With r2SCAN+rVV10, we obtain for amorphous (Ta<sub>2</sub>O<sub>5</sub>)<sub>0.528</sub>(La<sub>2</sub>O<sub>3</sub>)<sub>0.324</sub>(TiO<sub>2</sub>)<sub>0.148</sub> (remark: a learned potential made the glass) a density of 7.171 g cm⁻³, a Young's modulus (Y) of 88.313 GPa, an average cation CN of 6.418, a mean bond length ⟨d⟩ of 2.206 Å and an E<sub>form</sub> of -3.346 eV atom⁻¹.